Relaxed structures from a DFT study of a free-standing 0.59 nm diameter [100] nanowire of AuAl2 (Fm-3m); 9 atoms per repeat

They can include metastable forms, forms that only their symmetry keeps from distorting, and reference structures, such as a clean host or a free molecule. Many lattices were held, and may come from another functional.

A wire (6 Al and 3 Au atoms), relaxed in PBEsol:
9
Lattice="6.0043 0 0 0 15.9 0 0 -7.95 13.7698" pbc="T F F"
Al 4.51 2.822 5.033
Au 3.074 4.962 5.092
Al 2.085 2.674 5.851
Al 1.398 5.685 6.832
Au 0.014 3.451 6.881
Al 4.638 5.688 6.937
Al 3.947 2.681 7.922
Al 1.521 2.841 8.736
Au 2.966 4.97 8.68

A wire (6 Al and 3 Au atoms), relaxed in PBEsol:
9
Lattice="6.0043 0 0 0 15.9 0 0 -7.95 13.7698" pbc="T F F"
Au 3.002 4.866 5.063
Al 1.718 2.669 5.451
Al 4.282 2.668 5.456
Au 0 3.742 6.882
Al 1.505 5.808 6.886
Al 4.5 5.808 6.886
Al 1.722 2.673 8.313
Al 4.287 2.673 8.318
Au 3.003 4.867 8.711

A wire (6 Al and 3 Au atoms, spin-polarized), relaxed in r2SCAN:
9
Lattice="6.0043 0 0 0 15.9 0 0 -7.95 13.7698" pbc="T F F"
Al 4.51 2.918 4.962
Au 3.043 5.017 5.043
Al 2.126 2.693 5.876
Au 0.014 3.361 6.885
Al 1.402 5.567 6.859
Al 4.633 5.569 6.906
Al 3.909 2.697 7.899
Au 2.993 5.025 8.725
Al 1.523 2.929 8.81
